Calculated properties

* N2O* → NO* + N* on Mo(110) precovered with 1.8 CH2CHCHCH2/nm², 1.12 nm² of surface per periodic cell: r2SCAN+rVV10//rev-vdW-DF2 (remark: the same calculation in rev-vdW-DF2 missed its lab check on clean surfaces' barriers; the layer has a lower arrangement that the search missed; the layer rearranges into a higher form than its reference, and a lower one may exist; the clean surface's value is doubtful) difference in gas-referenced transition-state energy between the covered and clean surfaces (covered − clean) -0.02 eV
* the reaction Ir(MeCp)(cod)* → Ir(MeCp)* + cod* on Ir(111) precovered with 7.4 O per nm², 1.61 nm² cell, cod: 1,5-cyclooctadiene: rev-vdW-DF2 (remark: this method missed its lab check on clean surfaces' barriers; DFT didn't follow the whole path; it binds differently on the clean surface; the clean surface's value is doubtful) difference in gas-referenced transition-state energy between the covered and clean surfaces (covered − clean) 0.20 eV
* reaction NH3* + Cl* → NH2* + HCl* on Rh(211) precovered with 5.6 Cl per nm², 1.07 nm² of surface per periodic cell: optB88-vdW//rev-vdW-DF2 (remark: the same calculation in rev-vdW-DF2 missed its lab check on clean surfaces' barriers; the layer rearranges into a higher form than its reference, and a lower one may exist; the clean surface's value is doubtful) difference in gas-referenced transition-state energy between the covered and clean surfaces (covered − clean) 0.50 eV
* the reaction CH3CH2I* → CH3CHI* + H* on Ru(0001) precovered with 4.9 I per nm², 1.02 nm² cell: r2SCAN+rVV10//rev-vdW-DF2 (remark: the same calculation in rev-vdW-DF2 missed its lab check on clean surfaces' barriers; the clean surface's value is doubtful) difference in gas-referenced transition-state energy between the covered and clean surfaces (covered − clean) 1.67 eV